Simulation summary

Q: What does r2SCAN give for a Zn atom (bonded to 4 O; to 5 O without the defect; 2.50 Å from the defect) at an O vacancy (charge 0; the missing O was bonded to 1 In, 1 Ga and 2 Zn; nearest metals Ga at 1.8 Å, In at 2.3 Å, Zn at 2.5 Å, Zn at 2.5 Å and Zn at 3.2 Å) in amorphous InGaZnO4 (remark: such values missed their lab check; a learned potential made the glass)?
A: The QCC C_Q for Zn-67 is 26.4 MHz and the asymmetry parameter η of the electric field gradient tensor is 0.46.